DFT results

* δ′-niobium nitride (10-10), 7.5 Å thin film: r2SCAN work function 4.07 eV [experimental value: NbN (phase not stated): work function 3.92 eV]
* Nb2VSn (010) (#40), 7.3 Å thin film: LDA work function 4.46 eV
* Pt2Mo-type VNi2 (001) (#71), 15.0 Å thin film: PBEsol work function 5.00 eV
* Be2YNbSi2 (11-20) (#164), 5.6 Å thin film: r2SCAN work function 4.30 eV
* PdAu, film with its surfaces parallel to the (110) planes, slab thickness ca. 10 Å, Miller indices {100} in the underlying cubic lattice, Cu substitution at the outermost Au positions: PBEsol (remark: doubtful) work function 4.92 eV
* ordered W0.5Mo0.5Te2 (#6), 2D slab, 2 monolayers: PBE work function 4.40 eV
* WC-type vanadium carbide (11-20), 9.8 Å thin film: PBEsol work function 3.82 eV [experimental value: VC (Fm-3m): work function 3.85 eV (298 K)]
* Ge3Si2C (Imm2), (100) surface, 5.5 Å film: PW91 work function 4.84 eV
* MnP-type NiSi (Pnma), (001) surface, 8.3 Å film: PBEsol work function 4.48 eV [experimental value: NiSi (Pnma): work function 4.7 eV]
* PbGe (110) (#216), 13.6 Å thin film: PBE work function 4.27 eV
* Sn3H, 2D slab: PBEsol work function 4.49 eV
* TiNbO4 (100) (#65), 6.6 Å thin film: PBE work function 4.80 eV
* AgCuZn3 (11-20) (#156), 8.5 Å thin film: LDA work function 4.32 eV
* V2CN (110) (#123), 8.3 Å thin film: PBEsol work function 4.09 eV
* Ta2V (Fmmm), (001) surface, 6.6 Å film: PBEsol work function 4.90 eV
* Ni2GaAs (100) (#31), 3.4 Å thin film: PBE work function 4.51 eV